r2SCAN on r2SCAN+rVV10 geometries predicts that reacted SiH2I2 (split into SiH (on Ir), H (on Ir) and 2 × I (on Ir)) on bare Ir(111) slab (coverage 0.98 per nm²) (remark: other products may be lower) has a work function with the adsorbate present of 4.47 eV.
r2SCAN on r2SCAN+rVV10 geometries predicts that reacted SiH3(NiPr2) (split into C6H14NSi (on O and Ru) and 3 × H (on Ru)) on (2×2)-O_hcp/Ru(0001) at θ_O = 0.25 (coverage 0.99 per nm²) (remark: other products may be lower) has a work function with the adsorbate present of 4.47 eV.
r2SCAN on r2SCAN+rVV10 geometries predicts that intact adsorbed HexSH on clean TiN(100) surface (coverage 0.86 per nm²) has a work function with the adsorbate present of 2.20 eV.
r2SCAN on r2SCAN+rVV10 geometries gives intact adsorbed ZrCl4 on clean NiAl(110) surface (coverage 1.08 per nm²) a work function with the adsorbate present of 4.84 eV.
r2SCAN on r2SCAN+rVV10 geometries predicts that reacted MgCp2 (split into C5H5Mg (on Ni) and C5H5 (on Ni and Si)) on bare NiSi (010) substrate (Pnma axes, b < a, c) (coverage 0.89 per nm²) (remark: the thin slab distorts; the surface is metastable, as it has a lower form; other products may be lower) has a work function with the adsorbate present of 4.27 eV.
r2SCAN on r2SCAN+rVV10 geometries gives reacted thiophene (rearranged) on bare Rh(111) slab (coverage 1.01 per nm²) (remark: other products may be lower) a work function with the adsorbate present of 4.42 eV.
r2SCAN on r2SCAN+rVV10 geometries predicts that reacted EtCOOH (split into C3H5O2 (on Ta) and H (on Ta)) on clean cubic TaN(100) in a distorted geometry (coverage 0.65 per nm²) (remark: the thin slab distorts; the surface is metastable, as it has a lower form; other products may be lower) has a work function with the adsorbate present of 3.21 eV.
r2SCAN on r2SCAN+rVV10 geometries predicts that reacted GeH4 (split into GeH3 (on Si and Ti) and H (on Si and Ti)) on pristine (001) facet of C54-type TiSi2 (coverage 0.64 per nm²) (remark: the thin slab distorts; the surface is metastable, as it has a lower form; other products may be lower) has a work function with the adsorbate present of 3.86 eV.